Computed values

crystal; space group; case; theory; result
KNaBi2Hf4O12; Pmm2; +1% biaxial strain in the (100) plane; DFT (PBEsol); "hole eff. mass (directional harmonic avg.) 1.797 m0; mean in-plane stress (negative in compression) 2.533 GPa"
LaPbAlTiO6; P42/mmc, No. 131; -; r2SCAN meta-GGA; hole eff. mass (directional harmonic avg.) 0.895 m0